| Crystal | Case | Method | Remark | Result |
|---|---|---|---|---|
| (-111) face of bare monoclinic HfO2 | ordered monolayer of the carboxylic acid C12H24O3 (R-COOH → RCOO* + H*, R = 11-hydroxyundecyl, H* on a surface anion) | rev-vdW-DF2 | this kind of calculation missed its lab check | grafting density that minimizes the energy per molecule (candidates 2.29 and 4.58) 2.29 molecules/nm² |
| bare Cu(111) substrate | ordered monolayer of the carboxylic acid C13H26O2 (R-COOH → RCOO* + ½ H2, R = dodecyl) | optB88-vdW on rev-vdW-DF2 geometries | this kind of calculation missed its lab check | most favourable monolayer density in terms of energy per molecule (of 3.64, 4.55 and 5.21) 4.55 molecules/nm² |